Simulation summary

BLYP predicts that TaMoGeSi3 [#38] has a ΔHf of 0.0 eV/atom.